First-principles data

At the DFT-LDA level, rhombohedral SbAsP₆ in R3, #146 (remark: doubtful) shows a mean electron mass of 0.39 m_e.
At the r2SCAN meta-GGA level, the neutral H interstitial (Hᵢ) in trigonal TlMnAlF₆ in P312, #149 (27-atom cell) shows a net spin moment of the cell of 14 μB and a largest spin moment on one atom of 4.439 μB.
At the r2SCAN meta-GGA level, trigonal Y₃IrAl₃SnGe in P3, #143 shows a lattice constant a of 7.108 Å and a lattice constant c of 4.265 Å.
At the HSE06 hybrid DFT level, InGaN2 in Pmc21 shows a volume of 13 Å³/atom.
According to DFT (PBEsol), Cu substituting for Zn (site 3 of 5) in Ca2Zn7In in C222 (1 in 21) has a density of states within about 0.4 eV of the Fermi level of 0.443 states/eV per atom.
At the r2SCAN meta-GGA level, a Ti-on-Sc substitution (TiSc) (next to 1 As, 3 P and 2 S) in triclinic Sc₆As₂P₃S in P-1, #2 (1 in 18) shows a density of states within about 0.4 eV of the Fermi level of 0.248 states/eV per atom.
At the PET-OMat-S (machine-learned potential) level, Y6RuRh5 in Cmmm shows an energy of formation of -0.8 eV/atom.
According to MS1, a (100) film of Mg₃Pt₇ (about 14 Å thick ({110} on the underlying cubic axes), with In for the outermost Mg) has a density of states within about 0.2 eV of the Fermi level of 0.535 states/eV per atom.
According to TM, tetragonal BaAu₂GaGe in P4/nmm, #129 (remark: doubtful: it includes the strain energy of another functional's geometry) has an energy of formation of -0.5 eV/atom.
According to r2SCAN meta-GGA, a Nb-on-Ti substitution (NbTi) (next to 6 Ge) in hexagonal Ti₃SiGe₂ in P6₃/mmc, #194 (1 in 18) has a density of states within about 0.4 eV of the Fermi level of 0.371 states/eV per atom.
According to DFT (PBEsol), the monoclinic Cr₅Mn (110) surface in C2/m, #12 (10.6 Å film) has a work function of 4.1 eV.
At the r2SCAN meta-GGA level, the (100) surface of SrPdNiAl5 in Imm2 (10.1 Å film) shows a density of states within about 0.2 eV of the Fermi level of 0.530 states/eV per atom.